{"compound": "a-HfO2 with F coverage of 6.7 nm⁻²", "system": "F atom (bonded to Cl; F-Cl 1.65 Å) of intact adsorbed ClF3, coverage 0.84 per nm²", "method": "r²SCAN ΔSCF on r²SCAN+rVV10 geometries", "remark": "not checked against measurements; one small patch, and a learned potential made the glass; the surface is metastable, as it has a lower form; partly dissociated, with a bond stretched by over 18%; at best metastable, as a reacted form is lower", "initial-state part of the F 1s shift (relative to F bonded to Cl in gaseous ClF3, 1.71 Å from its heavy neighbour) [eV]": 0.97}
{"compound": "OsSi", "space_group": "Pm-3m", "system": "freestanding 0.57-nm-diameter nanowire oriented along the [100] direction, 6 atoms per repeat, as Os3Si3", "method": "RPBE on rescaled r²SCAN geometries", "remark": "this method missed its lab check on elements' work functions", "work function [eV]": 4.34}
{"compound": "mono-Cl-terminated Ge(100)-(2×1) (one Cl bonded to each dimer atom)", "system": "etch step (*Ge)2(*GeCl)GeCl + Br(g) → (*Ge)2GeBrCl + *GeCl• (Br• breaking the Ge-Ge dimer bond), 1.28 nm² cell", "method": "r²SCAN+rVV10", "remark": "not checked against measurements; without the halogen atom's spin-orbit coupling", "initial-state adsorption energy E_ads (negative values indicate binding) [eV]": -0.34, "ΔE_rxn (separated reactants → product) [eV]": -1.33}
{"compound": "RuTi", "space_group": "Pm-3m", "system": "Y diffusion by exchange with a vacancy, on Ti's site, paired with a vacancy of Ti", "method": "DFT-r2SCAN", "remark": "not checked against measurements", "Eb(solute–vacancy), with Eb > 0 for attraction [eV]": 0.24}